formula & system & theory & remark & tilt of the tails from the surface normal [degrees] \\
\hline
pristine Ag(111) & ordered monolayer of the carboxylic acid C12H24O2 (R-COOH → RCOO* + ½ H2, R = undecyl), 4.63 molecules per nm², 1 per cell & rev-vdW-DF2 & this kind of calculation missed its lab check; such tilts were far too large & 37 \\
bare Mo(110) & ordered monolayer of the carboxylic acid C12H22O2 (R-COOH → RCOO* + ½ H2, R = undec-10-enyl), 4.77 molecules per nm², 1 per cell & rev-vdW-DF2 & this kind of calculation missed its lab check; such tilts were far too large; a carboxylate has bent over, and binds through its carbon too & 35 \\
bare Ni(111) & ordered monolayer of the phosphonic acid C11H26NO3P (R-PO(OH)2 → RPO3H* + ½ H2, R = 11-aminoundecyl), 4.81 molecules per nm², 1 per cell & rev-vdW-DF2 & this kind of calculation missed its lab check; such tilts were far too large & 21 \\
bare RuO2(110) & ordered monolayer of the thiol C12H26S (R-SH → RS* + H*, R = dodecyl, H* on a surface anion), 2.55 molecules per nm², 1 per cell & rev-vdW-DF2 & this kind of calculation missed its lab check; r2SCAN+rVV10's magnetism here may be an artefact; such tilts were far too large; without spin, though the layer may be magnetic & 62 \\
bare Pt(111) & ordered monolayer of the phosphonic acid C11H25O3P (R-PO(OH)2 → RPO3H* + ½ H2, R = undecyl), 3.75 molecules per nm², 1 per cell & rev-vdW-DF2 & this kind of calculation missed its lab check; such tilts were far too large & 50 \\
bare Al(111) & ordered monolayer of the thiol C11H24S (R-SH → RS* + ½ H2, R = undecyl), 4.84 molecules per nm², 1 per cell & rev-vdW-DF2 & this kind of calculation missed its lab check; such tilts were far too large & 34 \\
4H-SiC(0001):OH, with a 1:1 ratio of OH to top-layer Si atoms & ordered monolayer of the aminosilane C16H34F3NSi (O-H* + R-SiMe2(NMe2) → O-SiMe2R* + HNMe2, R = 12,12,12-trifluorododecyl), 2.44 molecules per nm², 1 per cell & rev-vdW-DF2 & this kind of calculation missed its lab check; on the hexagonally stacked one of this polytype's two terraces; such tilts were far too large & 62 \\
pristine Ir(111) & ordered monolayer of the amine C12H27N (R-NH2 → RNH2*, R = dodecyl), 5.24 molecules per nm², 1 per cell & rev-vdW-DF2 & this kind of calculation missed its lab check; such tilts were far too large & 4 \\
bare Rh(111) & ordered monolayer of C6H6O (R-OH → RO* + ½ H2, R = phenyl), 3.22 molecules per nm², 1 per cell & rev-vdW-DF2 & this kind of calculation missed its lab check; such tilts were far too large & 68 \\
anatase-type TiO$_2$ with a clean exposed (101) plane & ordered monolayer of the sulfonic acid C10H5F17O3S (R-SO3H → RSO3* + H*, R = 1H,1H,2H,2H-perfluorodecyl, H* on a surface anion), 2.58 molecules per nm², 1 per cell & rev-vdW-DF2 & this kind of calculation missed its lab check; such tilts were far too large & 50 \\